Computed values

Crystal; Space group; System; Functional; Remark; Result
Br5 Rb1 Sn2; I4/mcm, tetragonal; Sn vacancy, in the growth regime where the defect forms most readily; r²SCAN+rVV10 with HSE06 band edges; further charges may be stable; defect formation energy at mid-gap 0.54 eV
YScZnGa; F-43m; (110) surface, ending in YScZnGa over YScZnGa; r²SCAN; -; WF 3.7 eV
B2 Bi1 F1 O4; P32, trigonal; Be on the B site, at (0.02, 0.4, 0.45), Wyckoff 3a; HSE06; further charges may be stable; "(−/0) charge transition level above the VBM 0.76 eV; (−/0) charge transition level below the CBM 5.19 eV"
Ru2Ge3; Pbcn; (010) surface, ending in Ru over RuGe2; r²SCAN; -; mean tensile surface stress (τ11 + τ22)/2 0.2 N/m
rock-salt lead(II) telluride; Fm-3m, cubic; Li on the Pb site, in the growth regime where the defect forms most readily; r²SCAN+rVV10 with HSE06 band edges; -; "E_form at the VBM (q = +1) 1.06 eV; E_form at the VBM (q = 0) 0.49 eV; E_form at the VBM (q = -1) 0.49 eV"
Bi1 Cu1 O2; P21/m, monoclinic; Ni on the Cu site; r²SCAN+rVV10 with HSE06 band edges; -; "unpaired-electron count n_unp at a net charge of +1 2; unpaired-electron count n_unp at a net charge of 0 1; unpaired-electron count n_unp at a net charge of -1 0.00"
α-trisilicon tetranitride; -; Ga on the Si site, multiplicity 6, Wyckoff letter c, fractional position 0.09, 0.83, 0.29; HSE06; further charges may be stable; photoluminescence linewidth at 300 K for recombination of a conduction-band electron with the defect in charge state 0 0.65 eV
alpha-quartz silicon dioxide; -; interstitial F atom complexed with P on the Si site; HSE06; F_i can rearrange into a lower defect; pair binding energy for P_Si^{•} + F_i^{×} → (P_Si–F_i)^{•} (positive if bound) 0.03 eV